| Formula | Space group | Functional | Result |
|---|---|---|---|
| AgZnNbSe4 | #111 | r²SCAN+rVV10 | enthalpy of formation -0.47 eV atom⁻¹ |
| Ce3Co3As4 | #220 | PBE | net spin moment 0.19 μ_B/atom |